Calculated properties

[PBE] BiLa₄Sb [I4mm], Sb-site Sn, 1 out of 5: substitution energy = 0.88 eV
[LDA] Sn6Ge3Si5 [P1], Bi substituting for Sn (site 5 of 6), 1 in 12 (remark: doubtful): density of states within about 0.4 eV of the Fermi level = 0.153 states/eV per atom